amorphous SiO2 with 4.1 OH per 100 Å² of surface, reaction O-H* + MoCl5 → O-MoCl4* + HCl at a full inhibitor layer of 1,3-dimethylimidazol-2-ylidene (bound by IMe + H* → C5H9N2*; 0.7 per nm²), 1.45 nm² cell, gas at 10 Pa by transition-state theory on optB88-vdW//r2SCAN+rVV10 (remark: not checked against measurements; one patch of a glass that a learned potential made; the slab has a lower form; with estimated vibrations) -> Arrhenius activation energy of the reaction from the adsorbed state (400 °C) 1.81 eV, log10 of the rate constant of the reaction from the adsorbed state in s⁻¹ (400 °C) -0.3, log10 of the reverse rate constant in s⁻¹ (400 °C) 9.9, log10 of the reaction probability per collision (400 °C) -2.0
amorphous MoO3 with 4.1 OH/nm² (model of the native oxide on Mo), reaction Ru(tmm)(CO)3 → Ru(tmm)(CO)2* + CO (Ru(tmm)(CO)3 = tricarbonyl(trimethylenemethane)ruthenium) at a full inhibitor layer of 3-hexyne (bound by hexyne + H* → C6H11*; 2.7 per nm²), 1.46 nm² cell, gas at 10 Pa by transition-state theory on optB88-vdW//r2SCAN+rVV10 (remark: not checked against measurements; an unconfirmed saddle; one patch of a glass that a learned potential made; with estimated vibrations) -> Arrhenius activation energy of the reaction from the adsorbed state (250 °C) 1.83 eV, log10 of the rate constant of the reaction from the adsorbed state in s⁻¹ (250 °C) -4.2, log10 of the reverse rate constant in s⁻¹ (250 °C) 10.5, log10 of the reaction probability per collision (250 °C) -16.0
amorphous Ta2O5 with 4.7 OH per 100 Å² of surface, reaction O-H* + MoO2Cl2 → O-MoO2Cl* + HCl at a full inhibitor layer of trimethoxy(propyl)silane (bound by Si(nPr)(OMe)3 + H* → SiC5H13O2* + CH4O; 1.6 per nm²), 1.27 nm² cell, gas at 10 Pa by transition-state theory on r2SCAN+rVV10 (remark: not checked against measurements; one patch of a glass that a learned potential made; the slab has a lower form; with estimated vibrations) -> Arrhenius activation energy of the reaction from the adsorbed state (400 °C) 0.67 eV, log10 of the prefactor of the reaction from the adsorbed state in s⁻¹ (400 °C) 13.2, log10 of the rate constant of the reaction from the adsorbed state in s⁻¹ (400 °C) 8.2, log10 of the reverse rate constant in s⁻¹ (400 °C) 10.6, log10 of the reaction probability per collision (400 °C) -2.6
AlN(0001), with NH2 on three in four of the top Al atoms and NH3 on the rest, reaction N-H* + RuO4 → N-RuO3(OH)*, 1.00 nm² cell, gas at 10 Pa by transition-state theory on HSE06-D3(BJ)//r2SCAN+rVV10 (remark: r2SCAN+rVV10 missed its lab check on sticking probabilities; the polar slab has an unscreened field) -> Arrhenius activation energy of the reaction from the adsorbed state (250 °C) 2.14 eV, log10 of the rate constant of the reaction from the adsorbed state in s⁻¹ (250 °C) -8.8, log10 of the forward rate per site in s⁻¹, ignoring the reverse reaction (250 °C) -16.6